Computed values

Crystal  Case  Method  Remark  Result
non-crystalline In–Ga–Zn oxide with [In]:[Ga]:[Zn] = 1:4:1  O atom (bonded to 1 In and 2 Ga at 1.84 to 2.05 Å), defect-free quenched configuration #8  DFT-r2SCAN  such values missed their lab check; a learned potential made the glass  ¹⁷O quadrupolar coupling constant C_Q 5.01 MHz; asymmetry parameter of the nuclear quadrupole interaction 0.18
non-crystalline In–Ga–Zn oxide with [In]:[Ga]:[Zn] = 2:1:2  O atom (bonded to 2 In and 1 Ga; 3.53 Å from the defect) at an O vacancy (charge +2; the missing O was bonded to 1 In and 3 Zn; nearest metals Zn at 1.9 Å, Zn at 2.4 Å, Zn at 2.4 Å, In at 2.6 Å and Zn at 3.1 Å)  HSE06 on r2SCAN geometries  such values missed their lab check; a learned potential made the glass  ¹⁷O quadrupolar coupling constant C_Q 5.51 MHz
non-crystalline In–Ga–Zn oxide with [In]:[Ga]:[Zn] = 1:3:6  O atom (bonded to 4 Zn; 3.80 Å from the defect) at an O vacancy (charge +2; the missing O was bonded to 1 Ga and 3 Zn; nearest metals Zn at 2.0 Å, Zn at 2.1 Å, Zn at 2.1 Å, Ga at 2.5 Å and Zn at 3.2 Å)  LAK on r2SCAN geometries  such values missed their lab check; a learned potential made the glass; the sign means little, as η is near 1  ¹⁷O quadrupolar coupling constant C_Q -1.89 MHz
amorphous In-Ga oxide (In:Ga = 1:5)  O atom (bonded to 1 In and 2 Ga; 3.27 Å from the defect) at an O vacancy holding one H (charge -1; as H on metal; the missing O was bonded to 1 In and 2 Ga; nearest metals In at 1.8 Å, Ga at 2.0 Å, Ga at 2.2 Å, Ga at 3.3 Å and Ga at 3.5 Å)  LAK on r2SCAN geometries  such values missed their lab check; a learned potential made the glass; metals trap two of the electrons, and in HSE06 such forms are almost never as stable as charge +1  ¹⁷O quadrupolar coupling constant C_Q -2.56 MHz
non-crystalline Ga-Zn oxide of metal composition Ga:Zn = 1:2  O atom (bonded to 1 Ga and 2 Zn; 2.61 Å from the defect) at interstitial H (charge -1; as a hydroxyl; nearest metals Zn at 2.4 Å, Zn at 2.4 Å, Ga at 2.5 Å, Zn at 2.9 Å and Zn at 3.1 Å)  HSE06 on r2SCAN geometries  such values missed their lab check; a learned potential made the glass; metals trap two of the electrons, and in HSE06 such forms are almost never as stable as charge +1; includes a lasting rearrangement of the glass  ¹⁷O quadrupolar coupling constant C_Q 5.07 MHz
amorphous In-Zn oxide (In:Zn = 2:1)  O atom (bonded to 4 In; 3.76 Å from the defect) at an O vacancy (charge 0; the missing O was bonded to 3 In; nearest metals In at 1.9 Å, In at 2.0 Å, In at 2.5 Å, Zn at 3.0 Å and Zn at 3.1 Å)  HSE06 on r2SCAN geometries  such values missed their lab check; a learned potential made the glass  ¹⁷O quadrupolar coupling constant C_Q 3.00 MHz
non-crystalline In–Ga–Zn oxide with [In]:[Ga]:[Zn] = 2:1:1  O atom (bonded to 3 In and 1 Zn; 3.39 Å from the defect) at an O vacancy holding two H (charge 0; as two H on metals; the missing O was bonded to 1 In, 2 Ga and 1 Zn; nearest metals Ga at 1.7 Å, Zn at 1.8 Å, In at 2.2 Å, Ga at 3.1 Å and In at 3.7 Å)  HSE06 on r2SCAN geometries  such values missed their lab check; a learned potential made the glass  ¹⁷O quadrupolar coupling constant C_Q 2.61 MHz
amorphous In-Ga-Zn oxide (In:Ga:Zn = 4:1:1)  O atom (bonded to 4 In at 2.14 to 2.28 Å), defect-free, quenched sample 7  HSE06 on r2SCAN geometries  such values missed their lab check; a learned potential made the glass  ¹⁷O quadrupolar coupling constant C_Q -2.40 MHz
non-crystalline In-Zn oxide of metal composition In:Zn = 1:5  O atom (bonded to 4 Zn; 3.37 Å from the defect) at two interstitial H from a split H2 (charge 0; as one H on metal and a hydroxyl; the metals nearest to either H are Zn at 1.6 Å, Zn at 2.4 Å, Zn at 2.5 Å, In at 2.6 Å and In at 2.7 Å)  LAK on r2SCAN geometries  such values missed their lab check; a learned potential made the glass; includes a lasting rearrangement of the glass  ¹⁷O quadrupolar coupling constant C_Q -1.70 MHz
non-crystalline In-Ga oxide of metal composition In:Ga = 2:1  O atom (bonded to 3 In and 1 Ga at 1.86 to 2.56 Å), defect-free quenched configuration #3  HSE06 on r2SCAN geometries  such values missed their lab check; a learned potential made the glass  ¹⁷O quadrupolar coupling constant C_Q 4.41 MHz
non-crystalline Ga-Zn oxide of metal composition Ga:Zn = 1:1  O atom (bonded to 2 Ga and 1 Zn; 3.49 Å from the defect) at an O vacancy holding one H (charge +1; as H on metal; the missing O was bonded to 1 Ga and 2 Zn; nearest metals Zn at 1.7 Å, Zn at 2.0 Å, Ga at 2.9 Å, Ga at 3.0 Å and Ga at 3.4 Å)  LAK on r2SCAN geometries  such values missed their lab check; a learned potential made the glass  ¹⁷O quadrupolar coupling constant C_Q 4.36 MHz
non-crystalline In–Ga–Zn oxide with [In]:[Ga]:[Zn] = 2:3:1  O atom (bonded to 1 In and 2 Ga; 3.07 Å from the defect) at an O vacancy (charge +2; the missing O was bonded to 2 Ga and 1 Zn; nearest metals Zn at 2.2 Å, In at 2.5 Å, Ga at 2.7 Å, Ga at 3.0 Å and Zn at 3.2 Å)  HSE06 on r2SCAN geometries  such values missed their lab check; a learned potential made the glass  ¹⁷O quadrupolar coupling constant C_Q 6.17 MHz